Formula	Space group	Method	Atomic volume [Å³/atom]
Ge4SSeTe2	R3m, rhombohedral	DFT (PBEsol)	26.8